First-principles data

Task: estimate the DFT-r2SCAN result for Ga7P2As5 (space group R3m) (remark: without LO-TO splitting).
Answer: highest phonon wavenumber at q = 0 (without LO–TO splitting) 374 cm^-1

Q: What does HSE06+D3 give for C3IN (space group No. 11) (remark: without LO-TO splitting)?
A: The highest phonon wavenumber at q = 0 (without LO–TO splitting) is 2377 cm^-1.

Task: estimate the BEEF-vdW result for Ba2ZnO3 (space group Immm) (remark: without LO-TO splitting).
Answer: highest phonon wavenumber at q = 0 (without LO–TO splitting) 415 cm^-1

Task: estimate the DFT-PBEsol result for HgGaAlS3Se (space group P1) (-3% biaxial strain in the (010) plane) (remark: without LO-TO splitting).
Answer: highest phonon wavenumber at q = 0 (without LO–TO splitting) 450 cm^-1

Task: estimate the DFT-PBEsol result for SnGe3Si6 (space group No. 119) (remark: without LO-TO splitting).
Answer: highest phonon wavenumber at q = 0 (without LO–TO splitting) 466 cm^-1

Task: estimate the DFT-r2SCAN result for Sr2CuO2Cl (space group R-3m) (remark: without LO-TO splitting).
Answer: highest phonon wavenumber at q = 0 (without LO–TO splitting) 648 cm^-1

Q: What does DFT-r2SCAN give for Zr6Al2GaC3 (space group C2/m) (-1% biaxial strain in the (001) plane) (remark: without LO-TO splitting)?
A: The highest phonon wavenumber at q = 0 (without LO–TO splitting) is 597 cm^-1.

Task: estimate the DFT-r2SCAN result for LuTi2Mn3 (space group No. 123) (remark: doubtful; without LO-TO splitting).
Answer: highest phonon wavenumber at q = 0 (without LO–TO splitting) 224 cm^-1

Task: estimate the DFT-PBEsol result for Mo2AlRh (space group Pmm2) (remark: without LO-TO splitting).
Answer: highest phonon wavenumber at q = 0 (without LO–TO splitting) 348 cm^-1

Q: What does DFT-r2SCAN give for Sr4ZnO5 (space group No. 139) (remark: without LO-TO splitting)?
A: The highest phonon wavenumber at q = 0 (without LO–TO splitting) is 654 cm^-1.

Q: What does MACE-MPA-0 (machine-learned potential) give for Sr2Ca2Mg2AsP3 (space group Cm) (+2.25% shear strain between [001] and [010]) (remark: without LO-TO splitting)?
A: The highest phonon wavenumber at q = 0 (without LO–TO splitting) is 311 cm^-1.

Task: estimate the HSE12 result for TiNbZn2 (space group No. 123) (uniaxially strained by -1% along [100]) (remark: without LO-TO splitting).
Answer: highest phonon wavenumber at q = 0 (without LO–TO splitting) 295 cm^-1

Task: estimate the DFT-HSE06 result for GaCu3 (space group Pm-3m) (remark: without LO-TO splitting).
Answer: highest phonon wavenumber at q = 0 (without LO–TO splitting) 218 cm^-1

Task: estimate the DFT-r2SCAN result for In3AlP2As2 (space group No. 160) (remark: without LO-TO splitting).
Answer: highest phonon wavenumber at q = 0 (without LO–TO splitting) 367 cm^-1

Task: estimate the DFT-PBEsol result for InAl2As2Sb (space group P3m1) (remark: without LO-TO splitting).
Answer: highest phonon wavenumber at q = 0 (without LO–TO splitting) 357 cm^-1

Q: What does DFT-r2SCAN give for ZnGa2Se2 (space group R-3m) (remark: without LO-TO splitting)?
A: The highest phonon wavenumber at q = 0 (without LO–TO splitting) is 308 cm^-1.

Task: estimate the DFT-HSE06 result for Bi4O4TeS (space group No. 65) (remark: without LO-TO splitting).
Answer: highest phonon wavenumber at q = 0 (without LO–TO splitting) 478 cm^-1

Q: What does PET-OMAD-S (machine-learned potential) give for Sn3SiO8 (space group No. 71) (remark: without LO-TO splitting)?
A: The highest phonon wavenumber at q = 0 (without LO–TO splitting) is 796 cm^-1.

Q: What does PET-OMat-S (machine-learned potential) give for CSi7 (space group No. 8) (remark: without LO-TO splitting)?
A: The highest phonon wavenumber at q = 0 (without LO–TO splitting) is 714 cm^-1.

Q: What does DFT-r2SCAN give for RhNiCd2 (space group No. 123) (remark: without LO-TO splitting)?
A: The highest phonon wavenumber at q = 0 (without LO–TO splitting) is 223 cm^-1.

Q: What does DFT-PBEsol give for LaSc2S3 (space group P-3m1) (remark: without LO-TO splitting)?
A: The highest phonon wavenumber at q = 0 (without LO–TO splitting) is 317 cm^-1.

Q: What does MACE-MPA-0 (machine-learned potential) give for ZnIrF6 (space group No. 148) (remark: without LO-TO splitting)?
A: The highest phonon wavenumber at q = 0 (without LO–TO splitting) is 594 cm^-1.

Task: estimate the DFT-r2SCAN result for Bi2Te3 (space group No. 167) (remark: without LO-TO splitting).
Answer: highest phonon wavenumber at q = 0 (without LO–TO splitting) 126 cm^-1
In experiments on Bi2Te3 (R-3m), the highest zone-centre phonon is 134 cm⁻¹ (single crystal, 298 K, A1g Raman mode, bulk, Raman spectroscopy).

Q: What does PET-OMat-S (machine-learned potential) give for HgCdSSe (space group No. 186) (at the lattice parameters of HgZnSSe) (remark: without LO-TO splitting)?
A: The highest phonon wavenumber at q = 0 (without LO–TO splitting) is 307 cm^-1.